Simulation summary

Within r²SCAN0, Cd3HgS2Te2 (P3m1, #156) (6 GPa) is found to have a calculated smallest direct gap of 1.498 eV.
Within DFT (LDA), Cu2AgVTe4 (P-42m, #111) is found to have a transverse speed of sound in a polycrystal of 1.643 km/s and an elastic Debye temperature of 186.2 K.
gamma-tellurium dioxide ([010]–[001] shear strain: +4.5%) was studied in N12, where its static dielectric constant equals 15. Experimentally, unstrained TeO2 (P41212) has a static permittivity of 23.4 (single crystal, 298 K).
Within DFT-PBEsol, Ba3HfTi2O9 (P-3m1, #164) is found to have a shear modulus (Hill average) of 111.1 GPa, a Young's modulus (Hill average) of 275.2 GPa, an elastic constant C11 of 324.5 GPa, an elastic constant C12 of 102.1 GPa, an elastic constant C13 of 100.6 GPa and an elastic constant C33 of 322.5 GPa.
TaIr2Ga (I4/mmm, #139) was studied in hybrid DFT (HSE06), where its lowest optical phonon at the zone centre (negative if imaginary) equals 116.4 cm⁻¹.
Within mBEEF, In4AlP5 (Imm2, #44) (remark: doubtful: the cell isn't fully relaxed) is found to have an electron effective mass of 0.12 electron masses.
Within DFT-PBEsol, MgCu2HfTe4 (I-42m, #121) (biaxially strained by -3% in the (001) plane) is found to have a calculated smallest direct gap of 0.594 eV.
YLuNbAsO8 (I-4m2) was studied in DFT (r2SCAN), where its electron effective mass equals 0.66 electron masses.